Within transition-state theory on rev-vdW-DF2//r²SCAN+rVV10, RuO4 adsorbed on a full inhibitor layer of acetic acid (bound by AcOH + OH* → C2H3O2* + H2O; 3.4 per nm²), less one molecule per cell, on amorphous SiO2 with 4.1 OH per nm² (1.45 nm² cell, gas at 10 Pa) (remark: not checked against measurements; one patch of a glass that a learned potential made; the slab has a lower form; with estimated vibrations) is found to have a log10(θ) at adsorption-desorption equilibrium for the intact molecule, 250 °C, reactions ignored of -8.7.

Within r²SCAN+rVV10, HNEtMe adsorbed on hydroxylated monoclinic HfO2(-111), with 2.3 terminal OH and 2.3 bridging OH per nm² (non-dissociative adsorption, θ = 0.76 nm⁻²) (remark: not checked against measurements) is found to have an adsorbate binding energy Eb (more negative = stronger binding) of -1.54 eV.

An In atom (in C6H15InN; bonded to 2 C and N, and to O of the surface) of reacted (3-dimethylaminopropyl)dimethylindium (split into C6H15InN (on O) and CH3 (on In)) on bare non-crystalline InGaZnO4 (areal coverage of 0.86 per square nanometer) was studied in PBEsol ΔSCF on r²SCAN+rVV10 geometries (remark: its lab check passed, but had no case like this; one small patch, and a learned potential made the glass; other products may be lower), where its In 3d5/2 binding energy shift relative to the substrate peak equals 0.06 eV.

Within ωB97M-V//ωB97X-D3(BJ), gaseous Ta(NEtMe)3 (name: tris(ethylmethylamido)tantalum) (remark: not checked against measurements) is found to have a vertical ionization energy of 5.06 eV and an AIE of 4.83 eV.

Cu replacing In (Cu_In) in bixbyite In2O3 (most stable geometry for each charge state) was studied in DD-r²SCAN (remark: its two charges lie on unlike sites or axes; not checked against measurements), where its charge-state transition level (0/−) referenced to the VBM equals 2.22 eV, its shift per unit pressure of the (0/-1) defect level measured from the valence band edge, ET − EV equals 36 meV/GPa and its pressure coefficient of EC − ε(0/-1) equals -1 meV/GPa.

Within harmonic transition-state theory on r²SCAN+rVV10//rev-vdW-DF2, the reaction CCHCHCHCH(C)O* → CCHCCHCH(C)O* + H* on Ru(10-15) (remark: the same calculation in rev-vdW-DF2 missed its lab check on barriers) is found to have a log10(kf/s⁻¹) at 200 °C of 1.8, a log10(kf/s⁻¹) at 300 °C of 3.9, a log10(kf/s⁻¹) at 400 °C of 5.3 and a common logarithm of the rate constant of the back reaction in s⁻¹ per site, at 300 °C and unit coverages of 6.0.

aqueous [Mg(HPO4)(H2O)5] (octahedral, singlet, ligand bound by 1 phosphoryl O, protonated at phosphoryl O; ligand, in any protonation state: phosphate) was studied in ωB97M-V/SMD//B3LYP-D4 with no outer waters, where its IAO partial charge of Mg equals 1.65 e, its q_IAO(HPO4 ligand) equals -1.73 e, its IAO group charge averaged over the water ligands equals 0.01 e and its net atomic charge of the most positive H from IAO population analysis equals 0.433 e.

Within r²SCAN on r²SCAN+rVV10 geometries, the reaction Si-O + H2O → Si-OH + H-O of one molecule with one Si-O bond in amorphous SiOₓ with x = 1.5 (modelled as Si44O66) (at one 1.6 Å bond picked as typical, with the attacked Si bonded to 4 O, and the leaving O to 2 Si at an angle of 156° to the bond) (remark: barely checked against measurements; the glass is a bond-switching model; probably about 0.2 eV too low, to judge by coupled cluster on molecules; the attacked bond doesn't fully break; a higher saddle may lie on the way) is found to have an energy of the transition state with respect to the separated reactants (free molecule and glass) of 1.50 eV and a transition-state energy above the molecule's lowest state beside the bond of 1.30 eV.

P solute at the bcc Mo Σ3 (110) twist boundary (dopant on Mo site, 4.75 dopant atoms/nm²) was studied in DFT (r2SCAN) (remark: the solute changed the boundary's structure), where its shortest P–Mo interatomic distance equals 2.60 Å, its d_min(P-P) equals 2.73 Å, its q_Bader(P solute) equals -0.84 e and its Δδn (normal expansion, relative to clean GB) equals -0.15 Å.

Within ωB97M-V//ωB97X-D3(BJ), dissociative electron attachment to gas-phase Ge(NCO)4 producing Ge(NCO)3⁻ and NCO (remark: not checked against measurements) is found to have a 0 K thermochemical threshold energy of 0.09 eV.

The reaction Si2H6(g) → SiH3* + SiH3* (dissociative adsorption) at the two atoms of one dimer (bare Si and bare Si) on H-precovered Si0.5Ge0.5(001)-(2×1), reaction site excepted, under −2.0% epitaxial strain to match Si (surface cell area 2.36 nm²) was studied in transition-state theory on rev-vdW-DF2//r²SCAN+rVV10 (remark: r2SCAN+rVV10 missed its lab check on barriers; a lower path may exist; one random arrangement of the alloy), where its log10 of the surface reaction rate constant in s⁻¹, starting from the adsorbed state, at 800 °C equals 9.3 and its log10 of the surface reaction rate constant in s⁻¹, starting from the adsorbed state, at 1000 °C equals 9.8.

AlN (wurtzite), Er content 25% of cation sites (cell and ions relaxed to zero stress, single Al36Er12N48 SQS cell) was studied in hybrid DFT (HSE06) (remark: this method missed its lab check; 4f levels left out), where its calculated Eg (counting any defect levels) equals 4.2 eV.